Simulation summary

ordered Ba0.5Ca0.5ZnSn (Imm2, no. 44) / vdW-DF3-opt1 (remark: doubtful: it includes the strain energy of another functional's geometry) / formation energy: -0.53 eV/atom
HfZrTaSi6 (P2, no. 3), Pb atom occupying a Ta lattice site (PbTa), 1/4 substitution / DFT (PBEsol) / density of states within about 0.4 eV of the Fermi level: 0.320 states/eV per atom
MgNiF5 (C2/c, no. 15), neutral O interstitial defect (O_i), calculated in a cell of 28 atoms / GAM (remark: not the ground state) / net spin moment of the cell: 3.999 μB / largest spin moment on one atom: 0.850 μB
W7Ni6(10-11) surface (R-3m, no. 166), 8.1 Å thin film / PET-OMat-S (machine-learned potential) / surface energy: 2.99 J/m2
2H-copper aluminum oxide, Te atom occupying an Al lattice site (TeAl), 1/8 substitution / HSE06 hybrid DFT / theoretical widest gap near the Fermi level: 1.979 eV / theoretical gap between filled and empty levels: 0.000 eV
K2IrBr6 (Fm-3m), (111) surface, 5.9 Å film / r2SCAN+SOC / work function: 5.92 eV
MgBeSe2(11-20) surface (P3m1, no. 156), 7.8 Å thin film / PBE0@PBE / ionization potential: 6.96 eV
FeCoNi3 (Cmcm) / DFT-LDA / magnetic moment: 1.22 μB/atom
AgTlI2(100) surface (I4/mcm, no. 140), 8.2 Å thin film / sX-LDA / theoretical band gap: 2.29 eV
Nb4AuSiC2 (P-6m2, no. 187), neutral vacant C site (VC), calculated in a cell of 32 atoms / r2SCAN meta-GGA / density of states within about 0.4 eV of the Fermi level: 0.507 states/eV per atom
KGaPH (P3m1) / HSE06 hybrid DFT / lattice constant a: 3.926 Å / lattice constant c: 6.052 Å
YRhAl5 (P4/mmm, no. 123) / HISS / bulk modulus: 105 GPa